* HfSTe, freestanding sheet, in-plane strain: +1.2%, biaxial: LDA+SOC vacuum work function 4.89 eV
* HfTaSe4, sheet, -2% biaxial strain in its plane: GGA-PBE vacuum work function 4.84 eV
* HfTe2, sheet: DFT-LDA vacuum work function 4.96 eV
* ReWS3Se, freestanding sheet: GGA-PBEsol (remark: doubtful) vacuum work function 4.44 eV